r²SCAN gives TiGaAl (P4/nmm) (constrained to the HfGaAl lattice) a resistivity from phonons at 300 K (in the basal plane) of 44.95 μΩ cm, a resistivity from phonons at 300 K (along c) of 36.23 μΩ cm, an electron-phonon coupling constant λ of 0.443 and an electrons' mean free path at 300 K of 4.839 nm.
GGA-PBEsol gives vacancy-ordered double perovskite Cs2PtCl6 (under an applied pressure of 2 GPa) a lattice constant a of 9.792 Å, a density of 4.766 g/cm³, a mean distance to the nearest neighbour of 2.573 Å, a shortest distance from Pt to its first shell of neighbours of 2.319 Å, a longest distance from Pt to its first shell of neighbours of 2.319 Å and a change in volume of -11.03 %. Experiment gives Cs2PtCl6 (Fm-3m) at ambient pressure a density of 4.197 g/cm³. Experiment gives Cs2PtCl6 (cubic, Fm-3m) at ambient pressure a = 10.19 Å (powder X-ray diffraction).
SevenNet-0 (machine-learned potential) predicts that CaAlGa2 (Cmcm) has a formation energy of -0.39 eV per atom.
PET-MAD-S 1.6 (machine-learned potential) gives PtRh2Cu (Cmmm) a formation energy of -0.04 eV per atom.
r²SCAN predicts that CaCu5-type SrPt5 (remark: without LO-TO splitting) has a highest zone-center phonon frequency of 207 cm⁻¹.
HSE predicts that ordered YCuSnSe2.5S0.5 (P1) (remark: doubtful: it includes the strain energy of another functional's geometry) has an energy of mixing from YCuSnS3 and YCuSnSe3 in the Ama2 structure of 5.055 meV/atom.
HSE gives BaPt (R-3m) (remark: without LO-TO splitting) a highest zone-center phonon frequency of 131 cm⁻¹.
SCAN gives ordered RbGaSi0.5Ge0.5 (P-6m2) (remark: doubtful: the gap is so narrow that the bands may be inverted) a mean electron effective mass of 0.25 electron masses.
BLYP gives Ni5Ag (P4/mmm) a formation energy of 0.11 eV per atom.
HSE gives ordered Mg0.6Zn0.4Te (I-4m2) a lowest optical phonon at the zone centre (negative if imaginary) of 35.39 cm⁻¹.
HSE03+SOC predicts that TiTaNi2Al4 (Pmm2) (ε = -3% along [001], all other strain components zero) has a density of states within about 0.2 eV of the Fermi level of 0.439 states/eV per atom, an energy relative to the unstrained cell of 10.52 meV/atom and a uniaxial stress, positive in tension of -8.241 GPa.
HSE gives Nb2Ni4Al3Ge3 (I4/mmm) (under an applied pressure of 5 GPa) a theoretical band gap of 0.00 eV.
LDA predicts that Sc2HfRh2 (P-3m1) has a density of states within about 0.2 eV of the Fermi level of 0.685 states/eV per atom.
vdW-DF-C09 gives KAgO2 (Pmmm) (remark: without LO-TO splitting) a highest zone-center phonon frequency of 561 cm⁻¹.
r²SCAN gives ordered Mg0.25Zn0.75Se0.5Te0.5 (C2) a density of 4.950 g/cm³, a mean distance to the nearest neighbour of 2.528 Å, a lattice constant a of 13.29 Å, a lattice constant b of 5.970 Å, a lattice constant c of 5.975 Å and a β of the conventional cell of 116.3 °.
r²SCAN gives CsLiZnTe2 (P3m1) (remark: doubtful) a static dielectric constant of 9.9.